Computed values

Task: estimate the PBEsol ΔSCF on r2SCAN+rVV10 geometries result for a surface Ti atom (bonded to 5 N, and to C of the adsorbate; level with the adsorbate-free surface's top heavy atom) beside intact adsorbed acetylacetone (enol) on pristine TiN (100) facet (areal coverage of 0.86 per square nanometer) (remark: its lab check passed, but had no case like this).
Answer: ΔBE(Ti 2p3/2) vs. the substrate peak 0.11 eV

Task: estimate the PBEsol ΔSCF on r2SCAN+rVV10 geometries result for a surface Ti atom (bonded to H and 8 Si, and to As of the adsorbate; level with the adsorbate-free surface's top heavy atom) beside reacted AsH3 (split into AsH2 (on Si and Ti) and H (on Si and Ti)) on bare C54-TiSi2(001) (coverage 0.64 per nm²) (remark: its lab check passed, but had no case like this; the thin slab distorts; the surface is metastable, as it has a lower form; other products may be lower).
Answer: ΔBE(Ti 2p3/2) vs. the substrate peak 0.53 eV

Q: What does r2SCAN ΔSCF on r2SCAN+rVV10 geometries give for a Ti atom (in C9H21O3Ti; bonded to 3 O, and to 2 O of the surface) of the adsorbed product of the step O-H* + Ti(OiPr)4 → O-Ti(OiPr)3* + iPrOH on TiO₂(001) (anatase, hydroxylated, terminal OH at 4.7 nm⁻²) (areal coverage of 0.78 per square nanometer) (remark: its lab check passed, but had no case like this; the real surface's full reconstruction is left out; the product may have lower forms; less sure for a transition metal in a compound)?
A: The ΔBE(Ti 2p3/2) vs. the substrate peak is -0.98 eV, the initial-state part of BE(Ti 2p3/2) − BE(substrate Ti 2p3/2) is -1.46 eV and the Ti 2p3/2 XPS shift due to final-state effects, measured from the substrate's own peak is 0.48 eV.